Calculated properties

Task: estimate the scalar-relativistic r2SCAN result for an isolated pair of neutral Ga and In atoms (lowest electronic state found, spin-unrestricted).
Answer: expectation value of S² (0.7 Å apart) 0.00, expectation value of S² (0.8 Å apart) 0.00, expectation value of S² (0.9 Å apart) 0.00, expectation value of S² (1 Å apart) 2.01, expectation value of S² (1.1 Å apart) 2.01 and expectation value of S² (1.2 Å apart) 2.01

Task: estimate the scalar-relativistic r2SCAN result for an isolated neutral Y–Bi atom pair (lowest-energy spin-unrestricted solution found).
Answer: expectation value of S² (0.35 Å apart) 0.00, expectation value of S² (0.4 Å apart) 2.05, expectation value of S² (0.45 Å apart) 12, expectation value of S² (0.5 Å apart) 6.01, expectation value of S² (0.6 Å apart) 2.01 and expectation value of S² (0.7 Å apart) 2.01

Q: What does scalar-relativistic r2SCAN give for an isolated neutral Xe–Hf atom pair (lowest-energy spin-unrestricted solution found)?
A: The expectation value of S² (0.4 Å apart) is 2.01, the expectation value of S² (0.45 Å apart) is 1.00, the expectation value of S² (0.5 Å apart) is 2.00, the expectation value of S² (0.6 Å apart) is 0.00, the expectation value of S² (0.7 Å apart) is 0.00 and the expectation value of S² (0.8 Å apart) is 0.00.

Q: What does scalar-relativistic r2SCAN give for an isolated neutral V–Os atom pair (lowest-energy spin-unrestricted solution found)?
A: The expectation value of S² (0.3 Å apart) is 8.77, the expectation value of S² (0.35 Å apart) is 8.76, the expectation value of S² (0.4 Å apart) is 0.76, the expectation value of S² (0.45 Å apart) is 3.76, the expectation value of S² (0.5 Å apart) is 3.76 and the expectation value of S² (0.6 Å apart) is 3.76.

Task: estimate the scalar-relativistic r2SCAN result for an isolated neutral S–In atom pair (lowest-energy spin-unrestricted solution found).
Answer: expectation value of S² (1.3 Å apart) 0.76, expectation value of S² (1.4 Å apart) 0.76, expectation value of S² (1.5 Å apart) 0.76, expectation value of S² (1.6 Å apart) 0.76, expectation value of S² (1.8 Å apart) 0.76 and expectation value of S² (2 Å apart) 0.76

Q: What does scalar-relativistic r2SCAN give for an isolated neutral As–Sn atom pair (lowest-energy spin-unrestricted solution found)?
A: The expectation value of S² (0.3 Å apart) is 0.75, the expectation value of S² (0.35 Å apart) is 0.75, the expectation value of S² (0.4 Å apart) is 1.75, the expectation value of S² (0.45 Å apart) is 3.75, the expectation value of S² (0.5 Å apart) is 3.75 and the expectation value of S² (0.6 Å apart) is 3.75.

Task: estimate the scalar-relativistic r2SCAN result for an isolated pair of neutral Li and F atoms (lowest electronic state found, spin-unrestricted).
Answer: expectation value of S² (0.05 Å apart) 0.00, expectation value of S² (0.07 Å apart) 0.08, expectation value of S² (0.1 Å apart) 0.34, expectation value of S² (0.125 Å apart) 0.40, expectation value of S² (0.15 Å apart) 0.28 and expectation value of S² (0.2 Å apart) 0.00

Q: What does scalar-relativistic r2SCAN give for an isolated neutral Cr–Cu atom pair (lowest-energy spin-unrestricted solution found)?
A: The expectation value of S² (0.25 Å apart) is 3.76, the expectation value of S² (0.3 Å apart) is 3.78, the expectation value of S² (0.35 Å apart) is 3.76, the expectation value of S² (0.4 Å apart) is 3.76, the expectation value of S² (0.45 Å apart) is 0.75 and the expectation value of S² (0.5 Å apart) is 3.77.